Calculated properties

crystal, space group, theory, highest mode slope [cm-1/GPa], highest mode Gruneisen parameter, least Gruneisen parameter of modes from 50 cm-1, bulk modulus [GPa]
TeS, P1, r2SCAN+rVV10, -5.7, -0.22, -0.38, 16